Pb4N2Se (Cmcm) was studied in DFT (LDA) (remark: doubtful: it includes the strain energy of another functional's geometry), where its formation energy equals 0.10 eV/atom. Within DFT-r2SCAN, PbSi4C5 (Cm) is found to have a computed band gap of 1.17 eV. Within DFT-HSE06, Co2Rh4Ni5 (P-1) is found to have a computed band gap of 0.00 eV. Au2HgSiS2Se2 (Fmm2) was studied in revM11, where its computed smallest direct gap equals 4.840 eV.